First-principles data

diamond cubic elemental silicon [Fd-3m, #227], N_i center, charge 0, spin 1/2, about Cs symmetry, nucleus: Si with 1 N at 1.77 Å and 3 Si at 2.33 to 2.46 Å, 3.01 Å from the atom with the most spin | r²SCAN on HSE06 geometries | Voronoi spin population of the atom: 0.016 electrons